Calculated properties

compound; space group; case; theory; result
tetragonal In3N2As; No. 119; -; r2SCAN meta-GGA; "lattice constant a 3.814 Å; lattice constant c 15.85 Å; density 6.444 g/cm³; mean distance to the nearest neighbour 2.270 Å"
orthorhombic lanthanum iron aluminum oxide La3FeAl2O9; No. 65; +1.6% uniaxial strain along [010]; r2SCAN meta-GGA; "lattice constant a 5.396 Å; lattice constant b 16.50 Å; lattice constant c 3.818 Å; density 6.549 g/cm³; mean distance to the nearest neighbour 2.050 Å; shortest distance from La to its first shell of neighbours 2.667 Å"
InPS; C2/m; -; r2SCAN+D3(BJ); "lattice constant a 11.87 Å; lattice constant b 3.592 Å; lattice constant c 7.590 Å; density 3.954 g/cm³; mean distance to the nearest neighbour 2.442 Å; β of the conventional cell 112.6 °"
orthorhombic rubidium sodium arsenide RbNa5As2; No. 71; -; HSE06 hybrid DFT; "lattice constant a 4.989 Å; lattice constant b 8.947 Å; lattice constant c 11.48 Å; density 2.270 g/cm³; mean distance to the nearest neighbour 3.021 Å; shortest distance from Rb to its first shell of neighbours 3.808 Å"
rhombohedral Y2Ru3Cu intermetallic; No. 166; +1.2% biaxial strain in the (0001) plane; r2SCAN meta-GGA; "lattice constant a 5.313 Å; lattice constant c 12.92 Å; density 8.587 g/cm³; mean distance to the nearest neighbour 2.794 Å; shortest distance from Y to its first shell of neighbours 3.094 Å; longest distance from Y to its first shell of neighbours 3.271 Å"
monoclinic palladium nickel germanide PdNiGe2; No. 11; at 3 GPa; r2SCAN meta-GGA; "lattice constant a 5.514 Å; lattice constant b 3.492 Å; lattice constant c 6.006 Å; density 8.914 g/cm³; mean distance to the nearest neighbour 2.381 Å; shortest distance from Pd to its first shell of neighbours 2.486 Å"
monoclinic indium gallium aluminum arsenide InGa2AlAs4; No. 6; +0.75% uniaxial strain along [100]; r2SCAN meta-GGA; "lattice constant a 7.125 Å; lattice constant b 4.080 Å; lattice constant c 7.089 Å; density 4.973 g/cm³; mean distance to the nearest neighbour 2.478 Å; shortest distance from Ga to its first shell of neighbours 2.438 Å"
orthorhombic copper cobalt iodide Cu2CoI4; No. 42; -; r2SCAN meta-GGA; "lattice constant a 8.556 Å; lattice constant b 8.559 Å; lattice constant c 11.79 Å; density 5.338 g/cm³; mean distance to the nearest neighbour 2.594 Å"